Calculated properties

Compound & Symmetry & Case & Functional & Result \\
\hline
HfPtSi & Pnma & Fe substituting for Pt, 1 in 8 & DFT (r2SCAN) & net spin magnetisation per cell 1.977 μB; maximum atom-resolved spin moment 2.151 μB \\
HfZr$_{3}$Sb$_{2}$P$_{2}$ & P3m1 & point defect S$_{\mathrm{P}}$ (next to 3 Hf and 3 Zr), 1 in 8 & TM & ΔE$_{sub}$ -0.20 eV \\